Calculated properties

tetragonal Ba$_2$VSi$_2$O$_7$Br (P4bm, tetragonal) was studied in a learned potential, quasi-harmonic to first order, on a structure that the potential relaxed and DFT didn't, where its mean linear thermal expansion at 300 K by a learned potential equals 7.9 10⁻⁶/K, its mean linear thermal expansion from 300 to 1000 K by a learned potential equals 9.0 10⁻⁶/K, its mean Grüneisen parameter at 300 K by a learned potential equals 1.12, its thermal pressure coefficient at 300 K by a learned potential equals 2.23 MPa/K, its thermal expansion along a at 300 K by a learned potential equals 3.5 10⁻⁶/K and its thermal expansion along b at 300 K by a learned potential equals 3.5 10⁻⁶/K.
rhombohedral CoHfF$_6$ (R-3, rhombohedral) was studied in r2SCAN+U, where its density equals 4.92 g/cm³ and its energy above competing phases equals 15 meV/atom.
orthorhombic LiTlHfSe$_3$ (Cmcm, orthorhombic) was studied in r2SCAN, where its volume equals 24.4 Å³ per atom.
Within r2SCAN+U, rhombohedral BeCr$_2$TiO$_6$ (R3, rhombohedral) is found to have a magnetic moment of 0.00 μB per atom.
orthorhombic Nb$_2$VPt (Ama2, orthorhombic) was studied in PBE, where its largest atomic moment equals 0.41 μB, its magnetisation equals 0.08 T, its size of the spin polarisation at Fermi level equals 29 % and its lead of parallel spins over the best other order equals 0.0 meV per magnetic atom.
Within r2SCAN, tetragonal KCuCoSe$_2$ (I-4m2, tetragonal) is found to have a formation energy of -0.66 eV per atom.
monoclinic TiNb$_2$O$_7$ (Cm, monoclinic) was studied in r2SCAN, where its volume equals 13.4 Å³ per atom.
triclinic K$_3$As$_7$ (P1, triclinic) was studied in DD-RSH-CAM with spin-orbit coupling, where its calculated band gap equals 2.46 eV.
Within r2SCAN, hexagonal K$_2$BaSrSb$_2$ (P-6m2, hexagonal) is found to have an electronic permittivity by r2SCAN of 7.43.
rhombohedral Cs$_3$Au$_3$SbP (R3m, rhombohedral) was studied in r2SCAN, where its magnetic moment equals 0.00 μB per atom.
Within r2SCAN, Ti6IrGe (Pm-3) is found to have a volume of 15.8 Å³ per atom.
Within HSEsol, Li3LuO3 (C2/c) is found to have a formation energy of -2.58 eV per atom.